{"formula": "Al replacing Ni at the coincidence heterointerface of NiAl(110) and the Ta-terminated (0001) face of WC-prototype TaN", "case": "energetically preferred site, antisite coverage of one per 1.51 nm², surface unit cells matched 13:20, relative rotation 16.1°, 1.5% and -0.6% strain on TaN", "xc": "r²SCAN", "remark": "an idealized interface, with no sites tried inside the TaN", "minimum Al-Ni separation at the Al antisite [angstrom]": 2.43, "minimum Al-Al interatomic distance measured from the antisite atom [angstrom]": 2.58, "minimum Al-Ta separation at the Al antisite [angstrom]": 2.65, "site volume of the Al antisite atom by Voronoi analysis [Å3]": 13.8}